Calculated properties

| formula | symmetry | case | theory | remark | ionization potential [eV] |
|---|---|---|---|---|---|
| double perovskite Ba2CaO6Te(1 1 0) surface | - | 8.9 Å thick | MS0 | - | 5.48 |
| Pt3S2Se6Sn | Pm, No. 6 | nanosheet, layer count 1 | r2SCAN+D3(BJ) | doubtful | 5.88 |